DFT results

* BaV2CoO8(10-10) (P-3), 4.5 Å thick: HSE (remark: doubtful: this k-mesh is coarse for a metal) ionization energy 8.39 eV
* Ta3GaC2 (P63/mmc), neutral V_C center, simulation box of 48 atoms: r²SCAN average displacement of first-nearest-neighbor atoms away from the defect site -0.007 angstrom, largest host-atom relaxation distance 0.060 angstrom
* Ti4SnC2Se(11-20) (P-6m2), 6.4 Å thick: r²SCAN surface energy 2.06 J/m²
* GaAl5P6 (P-4m2): HSE calculated widest band gap in the vicinity of the Fermi level 2.263 eV, calculated ε(lowest unoccupied) − ε(highest occupied) 2.263 eV
* V3Al(110) (P4/mmm), 6.5 Å thick: HSE (remark: doubtful: it includes the strain energy of another functional's geometry) surface energy 2.63 J/m²
* IrNi3Se8, nanosheet: GGA-PBEsol work function Φ 5.25 eV
* Sr2FeAuO6 (R-3): MACE-MPA-0 (machine-learned potential) (remark: not the ground state) mean atomic volume 13.0 Å^3/atom
* Rb2HfCl6(0001) (R-3), 11.6 Å thick: r²SCAN ionization energy 7.27 eV
* SbAsTe3 (C2/m): HSE06+D3 mean atomic volume 30.9 Å^3/atom
* SrMg2AuGa (I4mm): HSEsol calculated band gap 0.00 eV
* NiCu5 (P-3m1), (10-10) surface, 8.7 Å film: HSE calculated band gap 0.00 eV
* CaGe3S4 (Pm), neutral V_Ca center, 32-atom cell, chemical potentials of the pure elements: r2SCAN+rVV10 (remark: doubtful: it includes the strain energy of another functional's geometry) formation energy 5.33 eV
* Cd2ZnSSe2 (P3m1), (11-20) surface, 8.3 Å film: HSE ionization energy 6.42 eV
* VP2O7 (P1), S substituting for O (site 2 of 4), 1 in 28: DSH calculated widest band gap in the vicinity of the Fermi level 6.389 eV, calculated ε(lowest unoccupied) − ε(highest occupied) 6.389 eV, net magnetic moment of the simulation cell (spin only) 4 Bohr magnetons, largest local spin magnetic moment μ_spin 0.859 Bohr magnetons
* Co2NiCu2(110) (I4mm), 6.9 Å thick: GGA-PBEsol magnetization M 0.81 Bohr magnetons per atom
* orthorhombic EuF3(010), 10.5 Å thick: r²SCAN ionization energy 8.52 eV